lutetium nickel borocarbide [I4/mmm], +3% biaxial strain in the (001) plane, other dimensions held
functional: CHGNet 0.3.0 (machine-learned potential)
strain energy: 17.24 meV atom⁻¹
average of the two in-plane principal stresses (tension taken as positive): 8.743 GPa

barium triselenide [P-421m], +0.75% biaxial strain in the (001) plane
functional: vdW-DF-cx
strain energy: 0.763 meV atom⁻¹
average of the two in-plane principal stresses (tension taken as positive): 0.591 GPa